At the PBEsol level, Ga substituting for Ge in Bi2Ge3O9 in P63/m (1 in 6) shows a substitution energy of 1.53 eV. At the rev-vdW-DF2 level, Zr substituting for Hf (14-fold site) in Hf5Fe2Au in I4/mcm (1 in 20) (remark: doubtful: it includes the strain energy of another functional's geometry) shows a substitution energy of 0.18 eV. According to r2SCAN, In substituting for Y in BaYSe2F in P4/mmm (1 in 8) has a substitution energy of 4.75 eV. At the SCAN+rVV10 level, a substitutional N impurity at the S site (NS) in In2BaS2Se2 in Cccm, no. 66 (1 out of 8) (remark: doubtful: it includes the strain energy of another functional's geometry) shows a substitution energy of 3.74 eV. According to PET-MAD-S 1.6 (machine-learned potential), Y substituting for Zr (site 1 of 2) in Hf4Zr3Ti in Pmn21 (1 in 12) has a substitution energy of 0.40 eV. At the optB88-vdW level, a substitutional Ge impurity at the Ga site (GeGa) in GaNaTe2 in I-42d, no. 122 (1 out of 8) (remark: doubtful: it includes the strain energy of another functional's geometry) shows a substitution energy of 1.29 eV. According to r2SCAN+SOC, a substitutional Sn impurity at the Al site (SnAl) (next to 6 Ni) in Al9Cu2Ni2Pt2 in P-3m1, no. 164 (1 out of 27) (remark: doubtful: it includes the strain energy of another functional's geometry) has a substitution energy of 1.12 eV. According to r2SCAN, W substituting for Mo in NbMoCr4 in F-43m (1 in 4) has a substitution energy of -0.13 eV. At the r2SCAN+D4 level, a substitutional P impurity at the Se site (PSe) in Al2MgSe4 in P-42m, no. 111 (1 out of 16) (remark: doubtful: it includes the strain energy of another functional's geometry) shows a substitution energy of 2.07 eV. At the PET-OMAD-S (machine-learned potential) level, a substitutional Br impurity at the Se site (BrSe) (site 1 of 2) in AgPd3Se6 in R3, no. 146 (1 out of 24) shows a substitution energy of -0.20 eV. At the PBEsol level, a substitutional Ge impurity at the In site (GeIn) in Heusler InCu2Er (1 out of 8) shows a substitution energy of -0.02 eV. At the HSE06 level, a substitutional Ag impurity at the Cu site (AgCu) in SnCu4Sr in F-43m, no. 216 (1 out of 16) (remark: doubtful: it includes the strain energy of another functional's geometry) shows a substitution energy of 0.00 eV.